Crystal	System	Method	Remark	Result
SiH₂I adsorbed on Si-terminated MnP-type RhSi(011) (axes b < a < c)	-	RPBE//rev-vdW-DF2	the same calculation in rev-vdW-DF2 missed its lab check	ΔE_form with SiH₄, HI and H₂ gases as the energy reference -1.46 eV
α-Al₂O₃	(Si_Al + Hᵢ) complex, charge -1, C3 symmetry, atom: the defect's Si, with 1 H and 3 O as neighbours	r²SCAN	-	Einstein frequency along the stiffest axis (all other atoms fixed) 571 cm⁻¹; Einstein wavenumber along the intermediate principal axis (all other atoms fixed) 447 cm⁻¹; Einstein-oscillator wavenumber ν̃_E for one atom vibrating along its axis of smallest force constant in an otherwise rigid lattice 447 cm⁻¹
bare W(110)	ordered monolayer of the amine C6H7N (R-NH2 → RNH2*, R = phenyl), 4.04 molecules per nm², 2 per cell	optB88-vdW on rev-vdW-DF2 geometries	not checked against measurements	SAM formation energy per molecule vs the unfunctionalized surface and gas-phase precursor (negative if exothermic) -1.36 eV
a-InGaZnO₄ (low density, 5.53 g/cc)	O atom (bonded to 1 In, 1 Ga and 1 Zn; 3.20 Å from the defect) at an O vacancy holding one H (charge +1; as H on metal; the missing O was bonded to 1 In, 1 Ga and 1 Zn; nearest metals Zn at 1.9 Å, In at 2.1 Å, Ga at 2.7 Å, Zn at 3.4 Å and Zn at 3.4 Å)	LAK on r²SCAN geometries	such values missed their lab check; a learned potential made the glass; includes a lasting rearrangement of the glass	electric quadrupole coupling constant C_Q of the O-17 nucleus 5.16 MHz
hydroxylated m-HfO₂(1̄11) slab with 2.3 singly coordinated and 2.3 bridge-bonded OH groups per nm² of surface	surface O atom (bonded to Hf, and to Hf of the adsorbate; 0.3 Å above the adsorbate-free surface's top heavy atom) beside the adsorbed product of the step O-H* + O-Hf(NEt2)3* → (O)2Hf(NEt2)2* + HNEt2 (earlier: Hf(NEt2)4 binds at O-H and loses NEt2 as HNEt2), θ = 0.76 nm⁻²	r²SCAN on r²SCAN+rVV10 geometries	the product may have lower forms	Bader atomic charge q(O) in the electronic ground state -1.22 e; Bader charge on core-ionised O, counting the hole's positive charge -0.73 e
monoclinic ZrO₂	Ru_Zr center	r²SCAN with HSE06 band edges	less sure for a partly filled d or f shell; the host's gap may be too narrow	(+2/+1) double donor level above the valence band 0.83 eV; (+2/+1) double donor level below the conduction band 4.37 eV; (+1/0) donor level above the valence band 2.17 eV; (+1/0) donor level below the conduction band 3.04 eV; (0/−1) acceptor level above the valence band 2.89 eV; (0/−1) acceptor level below the conduction band 2.32 eV
self-supporting (101)-cut sheet of tetragonal anatase (I41/amd) TiO₂ made up of 6 layers of cations	2x1 slab supercell without adsorbates	r²SCAN+rVV10	not checked against measurements	mean cation Bader charge QB in cation layer 1 from the surface, averaged over the upper and lower faces 2.30 e; mean cation Bader charge QB in cation layer 2 from the surface, averaged over the upper and lower faces 2.35 e; mean cation Bader charge QB in cation layer 3 from the surface, averaged over the upper and lower faces 2.36 e
clean Ir(111) surface	N atom (bonded to 2 C and Hf, and to Ir of the surface; one of 2 alike) of intact adsorbed Hf(NMe2)4, θ = 0.98 nm⁻²	r²SCAN ΔSCF on r²SCAN+rVV10 geometries	its lab check passed, but had no case like this	binding energy Eb of the nitrogen 1s level with respect to the Fermi energy after calibration to one experimental line 397.95 eV